Simulation summary

At the transition-state theory with Eckart tunneling on PBE0-D3(BJ)//ωB97X-D3(BJ) level, the gas-phase reaction CH3CH2OH + SiF(OSiH3)3 → HF + Si(OSiH3)3(OCH2CH3) (second reactant: a molecular model of a fluoride; surface modeled: silica) (remark: not checked against measurements) shows a log10(k∞/cm³ molecule⁻¹ s⁻¹) at 100 °C of -27.5, a log10(k∞/cm³ molecule⁻¹ s⁻¹) at 200 °C of -25.1, a log10(k∞/cm³ molecule⁻¹ s⁻¹) at 300 °C of -23.5 and a log10(k∞/cm³ molecule⁻¹ s⁻¹) at 400 °C of -22.4. According to HSE06 on r²SCAN geometries, Pt dopant on the Si lattice site at the Shockley partial with 30° between its line and Burgers vector in Si in Fd-3m (Burgers vector 1/6⟨112⟩, line along ⟨110⟩, glide plane (111), core structure: glide set, with its core atoms paired along the line, one defect per 15.4 Å of line) (remark: not checked against measurements) has a bulk defect level (0/-1) above Ev of 0.88 eV. At the transition-state theory on optB88-vdW//r²SCAN+rVV10 level, the reaction [C4H10O3P]* + MoOCl4 → Cl* + [C4H10O3P]MoOCl3* at a full inhibitor layer of butylphosphonic acid (bound by BuPO3H2 → PC4H10O3* + ½ H2; 5.4 per nm²), less one molecule per cell, on bare W(110) surface (supercell area 1.48 nm², p_gas = 10 Pa) (remark: not checked against measurements; each molecule is taken to wait as the bound ion; from a constrained structure, not a true saddle; the adsorbed precursor is ionized, so this holds only at about one per cell; the reference layer relaxed to a lower form; with estimated vibrations) shows a common logarithm of the forward reaction rate coefficient (per second, from the adsorbed state) at 400 °C of 1.8. According to HSE06-D3(BJ) on r²SCAN+rVV10 geometries, one CH4 molecule on free-standing pristine graphene (remark: r2SCAN+rVV10 missed its lab check on the few such cases measured) has an E(physisorbed system) − E(clean surface) − E(free adsorbate) of -0.144 eV. At the r²SCAN level, an extra Al atom in hydrogenated amorphous silicon carbonitride (SiCN:H) with 21% H (charge 0, mean over cells' lowest sites) (remark: the glass is a bond-switching model; the guest binds to a flaw of the glass in some cells; an electronic state is unsure) shows a Bader partial charge of aluminum of 2.34 e and a total magnetization of 1 Bohr magnetons. According to r²SCAN ΔSCF on r²SCAN+rVV10 geometries, a C atom (bonded to H, C and N; 3.0 Å above the adsorbate-free surface's top heavy atom) of intact adsorbed imidazole on pristine TiN (100) facet (areal coverage of 0.86 per square nanometer) (remark: not checked against measurements; the hole is probably overscreened in this small cell) has a core-level C 1s binding-energy shift (relative to C bonded to H, C and N in gaseous imidazole, 1.37 and 1.37 Å from its heavy neighbours, after adding the adsorbate-free surface's work function) of -1.73 eV and a final-state (screening) part of the C 1s shift (relative to C bonded to H, C and N in gaseous imidazole, 1.37 and 1.37 Å from its heavy neighbours, after adding the adsorbate-free surface's work function) of -2.92 eV. At the r²SCAN+rVV10 on r²SCAN geometries level, an extra Li atom in hydrogenated amorphous silicon nitride (SiN:H) with 20% H (charge +1, Fermi level at mid-gap, mean over cells' lowest sites) (remark: not checked against measurements; the glass is a bond-switching model; the glass settled further in some cells) shows an insertion energy relative to bulk Li of -1.25 eV and a solution energy relative to an isolated Li atom of -2.87 eV. According to r²SCAN, an O vacancy holding one H in amorphous In-Ga oxide (In:Ga = 1:2) (remark: a learned potential made the glass; not checked against measurements) has a standard deviation among sites of the energy per H to fill the vacancy from gaseous H2, empty vacancy at q = 0, filled vacancy at q = +1, Fermi level at the conduction band edge of 0.35 eV and a standard deviation among sites of the energy per H to fill the vacancy from gaseous H2, empty vacancy at q = +2, filled vacancy at q = +1, Fermi level at the conduction band edge of 0.62 eV.